Simulation summary

According to r2SCAN+rVV10, Pm-3m PdCu3(100) on Pm-3m BaSnO3(100) (remark: this method failed a lab check: work of separation) has an interfacial work of separation of 1.86 J/m^2.